Computed values

Q: What does ωB97X-D3(BJ) give for gaseous SH(OEt)⁻ (doublet, anion of: ethoxohydridosulfur)?
A: The centre-to-ligand S–H distance is 1.336 Å, the sulfur–oxygen distance is 2.387 Å and the H–S–O valence angle is 80 degrees.